First-principles data

Q: What does PBEsol give for ordered Ga0.6Al0.4P0.4Sb0.6 (11-20) (space group No. 160) (8.3 Å thin film)?
A: The electron affinity (EA) is 4.19 eV.

Q: What does HSE06 give for the (11-20) surface of CsNaCd2Sb2 (space group P-3m1) (12.1 Å film)?
A: The calculated min. direct gap is 1.012 eV.

In experiments on bulk SnAu (B8_1, P63/mmc), the band gap is 0 eV (a metal, no gap).
Q: What does r2SCAN give for SnAu (110) (space group No. 221) (14.8 Å thin film)?
A: The calculated energy gap is 0.00 eV.

Task: estimate the HSE06 result for a neutral B-on-Be antisite (11-fold site) in Be4B (space group P4/nmm) (40-atom cell, B-rich) (remark: doubtful: it includes the strain energy of another functional's geometry).
Answer: defect formation enthalpy ΔHf 1.26 eV

Q: What does PBEsol+DMFT give for PdNi6 (space group No. 166)?
A: The maximum dynamically screened moment of a d shell in the paramagnetic state is 0.422 μ_B, the instantaneous d-shell moment (maximum over sites) is 1.046 μ_B and the QP mass enhancement is 2.429.

Q: What does HSE06 give for a neutral Pd-on-Zr antisite in ZrPd3 (space group I4/mmm) (32-atom cell)?
A: The near-Fermi-level density of states (DOS, window half-width ≈ 0.4 eV) is 0.298 states/eV per atom.

Q: What does r2SCAN give for hafnium substituting for calcium (Hf_Ca) in Ca6YSe8 (space group No. 139) (1-in-12 replacement)?
A: The near-Fermi-level density of states (DOS, window half-width ≈ 0.4 eV) is 0.001 states/eV per atom.

Task: estimate the r2SCAN+D3(BJ)-ATM result for Zn2GaPN4 (space group No. 31).
Answer: CBM effective mass 0.30 m_0

Q: What does PBEsol give for Hf2TaSi2 (100) (space group No. 127) (16.9 Å thin film)?
A: The near-Fermi-level density of states (DOS, window half-width ≈ 0.2 eV) is 0.634 states/eV per atom.

Task: estimate the r2SCAN result for Ti2PdN (11-20) (space group No. 166) (5.9 Å thin film).
Answer: near-Fermi-level density of states (DOS, window half-width ≈ 0.2 eV) 0.762 states/eV per atom

Task: estimate the PBEsol result for a neutral platinum-on-selenium antisite defect (Pt_Se) in Ti3PtSe6 (space group No. 148) (relative to the pure elements, supercell of 30 atoms).
Answer: defect formation enthalpy ΔHf 1.76 eV

Task: estimate the HISS result for the (11-20) surface of CaLaPt4In2 (space group P-6m2) (4.6 Å film) (remark: doubtful: it includes the strain energy of another functional's geometry).
Answer: E_surf 1.07 J/m2

Task: estimate the HSE03 result for titanium substituting for zirconium (Ti_Zr) in ZrTaO4 (space group No. 2) (1-in-6 replacement).
Answer: largest atomic spin magnetic moment 1.018 μ_B

Q: What does r2SCAN give for a neutral carbon-site vacancy (V_C) (site 2 of 3) in NbTi5C6 (space group No. 164) (periodic cell with 48 atoms)?
A: The near-Fermi-level density of states (DOS, window half-width ≈ 0.4 eV) is 0.229 states/eV per atom.

Q: What does AM05 give for ScBiS2 (010) (space group No. 15) (5.5 Å thin film)?
A: The VBM depth below vacuum is 4.35 eV.

Q: What does GAM give for Ti4TaRu5 (space group P4/mmm) (remark: doubtful)?
A: The near-Fermi-level density of states (DOS, window half-width ≈ 0.2 eV) is 0.419 states/eV per atom.

Task: estimate the MACE-MPA-0 (machine-learned potential) result for Ti3Ni (space group No. 194) (remark: doubtful: the cell and its end members may not have kept one structure).
Answer: enthalpy of mixing ΔH_mix with respect to pure P63/mmc titanium and P63/mmc nickel -85.80 meV per atom

Task: estimate the PBEsol result for ZnInGe (space group No. 2).
Answer: unit-cell parameter a 3.991 Å, unit-cell parameter b 5.443 Å, cell parameter along the c axis 6.179 Å, density 7.135 g/cm³, ⟨dNN⟩ 2.679 Å and mean Ge–neighbor distance (4 nearest neighbors) 2.662 Å

Task: estimate the r2SCAN result for Rb2TeO4 (space group I4/mmm).
Answer: unit-cell parameter a 4.008 Å and cell parameter along the c axis 14.07 Å

Q: What does PET-MAD-S 1.6 (machine-learned potential) give for Au4Pd3 (space group No. 71)?
A: The bulk modulus B0 is 134 GPa.

Task: estimate the r2SCAN result for S substituting for F in a sheet of UO2F2 (1 in 14) (remark: doubtful: the result may have an error that comes from the set-up or the analysis).
Answer: electron affinity (EA) 7.65 eV

Task: estimate the r2SCAN+SOC result for Pt6Cu5Al (space group No. 65) (remark: doubtful: it includes the strain energy of another functional's geometry).
Answer: E_form -0.35 eV atom⁻¹

Task: estimate the r2SCAN result for Ta2MoGa (110) (space group No. 123) (4.7 Å thin film).
Answer: calculated energy gap 0.00 eV

Task: estimate the HSE06 result for a neutral germanium-site vacancy (V_Ge) (next to 3 Ge and 1 Si) in ordered Sn0.125Ge0.625Si0.25 (space group No. 25) (periodic cell with 32 atoms).
Answer: calculated HOMO-LUMO energy gap ΔEHL 0.000 eV

Q: What does MVS give for Zr4InGeN2 (space group P-6m2)?
A: The near-Fermi-level density of states (DOS, window half-width ≈ 0.4 eV) is 0.414 states/eV per atom.

Task: estimate the MS-PBEl result for a neutral indium-on-antimony antisite defect (In_Sb) in ordered In0.75Ga0.25As0.75Sb0.25 (space group No. 160) (relative to the pure elements, supercell of 32 atoms) (remark: doubtful: it includes the strain energy of another functional's geometry).
Answer: defect formation enthalpy ΔHf 1.24 eV

Q: What does r2SCAN give for Ta16AgAu (space group No. 12)?
A: The near-Fermi-level density of states (DOS, window half-width ≈ 0.4 eV) is 0.815 states/eV per atom and the energy relative to the composition-weighted average of Ta8Au and Ta8Ag in their I4/mmm forms is -1.743 meV per atom.

Q: What does HSE06 give for a freestanding sheet of Ag2TcBr6 (remark: doubtful: the cells may differ in a second way, such as a distortion that only some of them made, so their differences needn't come from the stated change)?
A: The near-Fermi-level density of states (DOS, window half-width ≈ 0.4 eV) is 0.547 states/eV per atom.

Task: estimate the HSE06 result for a (010)-cut slab of BeZnS2 (thickness ≈ 7 Å, indexed as {110} in the underlying cubic cell).
Answer: calculated min. direct gap 4.498 eV

Task: estimate the HSE06 result for Ta6RhPt5 (001) (space group No. 71) (17.8 Å thin film).
Answer: calculated energy gap 0.00 eV

Q: What does HISS give for a (100)-cut slab of Mg2Ru2Sn (thickness ≈ 10 Å, indices referred to the ordered cell, Cd substituted for the outermost Mg) (remark: doubtful: the cells may be in different spin or electronic states, so their differences needn't come from the stated change)?
A: The near-Fermi-level density of states (DOS, window half-width ≈ 0.2 eV) is 0.261 states/eV per atom.

Q: What does OFR2 give for Sr3Mg3CdLa (space group No. 107) (remark: doubtful: it includes the strain energy of another functional's geometry)?
A: The E_form is -0.12 eV atom⁻¹.